At the r2SCAN+rVV10 level, orthorhombic BaTh₂N₃F in #62 shows a density of 8.77 g/cm³, an energy above competing phases of 126 meV/atom and a cohesive energy of 6.47 eV/atom.
At the r2SCAN+rVV10 level, zinc-blende InP in F-43m shows a density of 4.75 g/cm³, an energy above competing phases of -250 meV/atom and a cohesive energy of 3.45 eV/atom. When it is measured, the density is 4.79 g/cm³ (cubic) and the cohesive energy is 3.48 eV per atom.